{"formula": "4H-CSi", "case": "Zn_Si, at the h site of Si, total magnetic moment 3 μ_B for q = +1 and 2 μ_B for q = 0", "xc": "r²SCAN", "remark": "the spin is unsure; one charge would lose its carrier to a band; this method missed its lab check", "donor level (0/+1) above E_v [eV]": -0.02, "donor ionization energy (0/+1) [eV]": 2.62}